Computed values

- gaseous GeMe3(CH2Ph)⁺, doublet, cation of: (benzyl)trimethylgermane: ωB97X-D3(BJ) ZPE 6.255 eV
- inward diffusion of H at the Si-terminated PtSi(011) surface, axes b < a < c, 1.3 H atoms/nm², from its most stable site up to 2.37 Å deep to that 2.37 to 4.73 Å deep: r2SCAN+rVV10 on rescaled rev-vdW-DF2 geometries (remark: not checked against measurements; a host atom moved far off its site; a lower route may have been missed) effective barrier for the overall process, ZPE not included 0.91 eV
- gaseous RuFCl3, name: trichlorofluororuthenium: ωB97M-V//ωB97X-D3(BJ) (remark: not checked against measurements) anion VDE 4.97 eV
- Mo(C6H6) adsorbed on Mo(110) precovered with 4.5 CN per nm², 1.12 nm² cell: rev-vdW-DF2 (remark: this method missed its lab check on clean surfaces; the layer rearranges into a higher form than its reference, and a lower one may exist; it binds differently on the clean surface) ΔΔE_ads vs. clean surface (positive = weaker binding) -0.36 eV
- CH₂C(O)CHC(CH)O* on CO-precovered Ru(0001), 3.9 CO nm⁻², slab cell with a surface area of 1.02 nm²: optB88-vdW//rev-vdW-DF2 (remark: the same calculation in rev-vdW-DF2 missed its lab check on clean surfaces) formation energy taking CH₄(g), H₂O(g) and H₂(g) as reference states 4.84 eV, ΔΔE_ads vs. clean surface (positive = weaker binding) 0.10 eV
- aqueous cleavage of the Ge-Ge bond of Ge(OGeH3)3-GeH3 (a cluster model of germanium under its native oxide) by OH⁻, 1 M etchant, 3 more waters treated explicitly, associative channel: ωB97M-V/C-PCM//B3LYP-D4 (remark: this method missed its lab check) Gibbs energy change ΔG for forming the prereaction complex from the separated reactants at 25 °C 38.9 kJ/mol, Gibbs free energy of the first transition state (Ge-O bond formation) relative to the separated reactants at 25 °C 47.4 kJ/mol, ΔG for forming the first intermediate, an adduct, from the separate reactants at 25 °C 3.5 kJ/mol, free energy of the second transition state (Ge–Ge bond breaking) with respect to the isolated reactants at 25 °C 60.8 kJ/mol, relative free energy of the bond-cleaved second intermediate bearing a new group on its center (25 °C, sum of isolated reactants set to zero) 50.2 kJ/mol, Gibbs free energy of TS3 (H transfer) relative to the separated reactants at 25 °C 68.3 kJ/mol
- gaseous phosphorus trichloride (PCl3), P atom (bonded to 3 Cl), molecule in isolation: HSE06 ΔSCF on r2SCAN+rVV10 geometries P 2p3/2 CEBE (vs. vacuum, calibrated to one measured line) 139.99 eV, shift in P 2p3/2 core ionisation energy relative to phosphorus attached to 3 H in PH₃ gas 2.95 eV
- reaction of HF with Si(NH₂)₂(SiH₃)(NHSiH₃) in water to give SiH₃(NH₂) and SiF(NH₂)₂(SiH₃), 1 M in pure H2O, no dissociation, no explicit solvent waters: PBE0-D3(BJ)/SMD//B3LYP-D4 (remark: checked against only a few measurements; the continuum hydrates HF too weakly) Gibbs free energy change for the reaction at 25 °C -77.0 kJ/mol